According to optB88-vdW, orthorhombic IrAsTe (Pca2$_1$) has a calculated band gap of 0.82 eV.
At the GGA-PBEsol level, rhombohedral ordered CdS$_{0.5}$Se$_{0.5}$ (R3m) shows a calculated band gap of 0.57 eV.